First-principles data

At the ωB97M-V/SMD//B3LYP-D4 with no outer waters level, the aqueous [Hf(C₆H₁₀NO₄)(OH)(H₂O)₂] complex (distorted capped trigonal prismatic, singlet, ligand bound by 2 alcohol O, 1 amine N and 1 carboxyl O; ligand, in any protonation state: bicinate) shows an intrinsic atomic orbital charge on Hf of 1.67 e, an intrinsic atomic orbital charge on the bicinate ligand of -1.50 e, a mean intrinsic atomic orbital charge per water ligand of 0.18 e, an intrinsic atomic orbital charge on the hydroxide ligand of -0.53 e and an intrinsic atomic orbital charge on the most positive H of 0.436 e.